DFT results

Cr2Si9C9P4 (P3m1) by HSE06 hybrid DFT -> average volume per atom 11 A^3/atom